DFT results

formula  symmetry  theory  remark  formation energy [eV/atom]
ordered Zr0.5Ti0.5Se2  C2/m, no. 12  LDA  doubtful: it includes the strain energy of another functional's geometry  -1.27